Computed values

Ni3AuSb8 (space group R-3) by HSE06 => calculated energy band gap 0.00 eV
In2Ga2SSe3 (space group Pm), two-dimensional structure, 2 layers by HSE06+D3 => calculated energy band gap 2.10 eV
NiAgCu5 (space group I4mm), (100) slab, 5.3 Å film by HSE06 => calculated energy band gap 0.00 eV
Cu2MnSiS4 (space group I-42m) by PBEsol+DMFT => calculated energy band gap 2.29 eV